Computed values

* Ag₂BiCuSe₄ [No. 82], wavelength: 633, thickness: 10: PBEsol, for the best-conducting or the mean polarisation (remark: above a zero of ε1 at 0.95 eV that is too damped to count) lowest plasmon energy for the electric field along the most conductive direction or averaged over directions 14.44 eV
* TmTa₃C₄ [No. 65]: r²SCAN, for the best-conducting or the mean polarisation (remark: above a zero of ε1 at 1.84 eV that is too damped to count) lowest plasmon energy for the electric field along the most conductive direction or averaged over directions 22.30 eV
* Y3Cu2Ga9 [Immm]: r²SCAN, for the best-conducting or the mean polarisation (remark: above a zero of ε1 at 1.07 eV that is too damped to count) lowest plasmon energy for the electric field along the most conductive direction or averaged over directions 14.48 eV
* Ca₃NiSn₃ [No. 12], wavelength: 633, thickness: 10: r²SCAN, for the best-conducting or the mean polarisation (remark: above a zero of ε1 at 1.33 eV that is too damped to count) lowest plasmon energy for the electric field along the most conductive direction or averaged over directions 13.24 eV
* ZrPd2 [I4/mmm]: r²SCAN+rVV10, for the best-conducting or the mean polarisation (remark: above a zero of ε1 at 1.64 eV that is too damped to count) lowest plasmon energy for the electric field along the most conductive direction or averaged over directions 10.76 eV
* Y₃Cu₂In₃ [No. 189]: r²SCAN+rVV10, for the best-conducting or the mean polarisation (remark: above a zero of ε1 at 2.20 eV that is too damped to count) lowest plasmon energy for the electric field along the most conductive direction or averaged over directions 12.84 eV
* ScNb₂O₆ [No. 14]: r²SCAN, for the best-conducting or the mean polarisation lowest plasmon energy for the electric field along the most conductive direction or averaged over directions 1.61 eV
* LiSb4Te7 [P-3m1], wavelength: 633, thickness: 10: r²SCAN+rVV10, for the best-conducting or the mean polarisation (remark: above a zero of ε1 at 0.18 eV that is too damped to count) lowest plasmon energy for the electric field along the most conductive direction or averaged over directions 16.35 eV
* Sc2Pd5Ag [Pbam]: r²SCAN, for the best-conducting or the mean polarisation (remark: above a zero of ε1 at 0.85 eV that is too damped to count) lowest plasmon energy for the electric field along the most conductive direction or averaged over directions 9.36 eV
* MgNiIn4 [I4/mcm]: r²SCAN+rVV10, for the best-conducting or the mean polarisation lowest plasmon energy for the electric field along the most conductive direction or averaged over directions 12.11 eV
* Pd3Te2 [Cmcm]: r²SCAN, for the best-conducting or the mean polarisation (remark: above a zero of ε1 at 2.78 eV that is too damped to count) lowest plasmon energy for the electric field along the most conductive direction or averaged over directions 16.16 eV
* Ni15O16 [R-3m]: r²SCAN, for the best-conducting or the mean polarisation lowest plasmon energy for the electric field along the most conductive direction or averaged over directions 0.46 eV
* Nb₄NiSi [No. 124]: r²SCAN, for the best-conducting or the mean polarisation (remark: above a zero of ε1 at 0.63 eV that is too damped to count) lowest plasmon energy for the electric field along the most conductive direction or averaged over directions 19.63 eV
* Ti₃SnC₂ MAX phase: r²SCAN, for the best-conducting or the mean polarisation (remark: above a zero of ε1 at 0.84 eV that is too damped to count) lowest plasmon energy for the electric field along the most conductive direction or averaged over directions 16.21 eV
* DyNi₂In [No. 51]: r²SCAN+rVV10, for the best-conducting or the mean polarisation (remark: above a zero of ε1 at 7.07 eV that is too damped to count) lowest plasmon energy for the electric field along the most conductive direction or averaged over directions 12.88 eV
* CaMgBi [No. 129]: r²SCAN+rVV10, for the best-conducting or the mean polarisation (remark: above a zero of ε1 at 1.10 eV that is too damped to count) lowest plasmon energy for the electric field along the most conductive direction or averaged over directions 12.26 eV
* Hf₅TaFe₆ [No. 65]: r²SCAN, for the best-conducting or the mean polarisation (remark: above a zero of ε1 at 0.87 eV that is too damped to count) lowest plasmon energy for the electric field along the most conductive direction or averaged over directions 19.95 eV
* Tm₃NiSi₃ [No. 12]: r²SCAN, for the best-conducting or the mean polarisation (remark: above a zero of ε1 at 0.50 eV that is too damped to count) lowest plasmon energy for the electric field along the most conductive direction or averaged over directions 16.15 eV
* ScTi₂O₅ [No. 15], wavelength: 633, thickness: 10: PBEsol, for the best-conducting or the mean polarisation lowest plasmon energy for the electric field along the most conductive direction or averaged over directions 1.31 eV
* Nb₆FeAl [No. 200]: r²SCAN, for the best-conducting or the mean polarisation lowest plasmon energy for the electric field along the most conductive direction or averaged over directions 19.74 eV
* Sc₂Si [No. 62]: r²SCAN, for the best-conducting or the mean polarisation (remark: above a zero of ε1 at 0.27 eV that is too damped to count) lowest plasmon energy for the electric field along the most conductive direction or averaged over directions 15.47 eV
* Hf3P [P42/n]: r²SCAN, for the best-conducting or the mean polarisation (remark: above a zero of ε1 at 0.96 eV that is too damped to count) lowest plasmon energy for the electric field along the most conductive direction or averaged over directions 19.19 eV
* Y₄CoCu₃ [No. 6], wavelength: 555, thickness: 200: r²SCAN, for the best-conducting or the mean polarisation lowest plasmon energy for the electric field along the most conductive direction or averaged over directions 12.91 eV
* Zr₇N₈ [No. 2]: r²SCAN+rVV10, for the best-conducting or the mean polarisation lowest plasmon energy for the electric field along the most conductive direction or averaged over directions 2.36 eV
* Zr₃Bi₂Sb [No. 63]: r²SCAN+rVV10, for the best-conducting or the mean polarisation (remark: above a zero of ε1 at 0.32 eV that is too damped to count) lowest plasmon energy for the electric field along the most conductive direction or averaged over directions 16.77 eV
* La₄In₂O [No. 139], wavelength: 633, thickness: 10: PBEsol, for the best-conducting or the mean polarisation (remark: above a zero of ε1 at 1.08 eV that is too damped to count) lowest plasmon energy for the electric field along the most conductive direction or averaged over directions 10.74 eV
* ZrTi₇N₈ [No. 225]: r²SCAN, for the best-conducting or the mean polarisation lowest plasmon energy for the electric field along the most conductive direction or averaged over directions 2.75 eV
* Sc₂In₂Se [No. 166], wavelength: 633, thickness: 10: PBEsol, for the best-conducting or the mean polarisation (remark: above a zero of ε1 at 5.50 eV that is too damped to count) lowest plasmon energy for the electric field along the most conductive direction or averaged over directions 13.58 eV
* Pr₁₂Ni₆Sb [No. 204]: r²SCAN, for the best-conducting or the mean polarisation (remark: above a zero of ε1 at 0.58 eV that is too damped to count) lowest plasmon energy for the electric field along the most conductive direction or averaged over directions 11.98 eV
* Hf₂CuAl₃ [No. 166]: r²SCAN, for the best-conducting or the mean polarisation (remark: above a zero of ε1 at 1.20 eV that is too damped to count) lowest plasmon energy for the electric field along the most conductive direction or averaged over directions 17.57 eV
* Y₂Bi₂O [No. 12]: r²SCAN, for the best-conducting or the mean polarisation (remark: above a zero of ε1 at 0.95 eV that is too damped to count) lowest plasmon energy for the electric field along the most conductive direction or averaged over directions 13.97 eV
* Zr₂Fe₃Si [No. 194]: r²SCAN, for the best-conducting or the mean polarisation (remark: above a zero of ε1 at 0.44 eV that is too damped to count) lowest plasmon energy for the electric field along the most conductive direction or averaged over directions 18.26 eV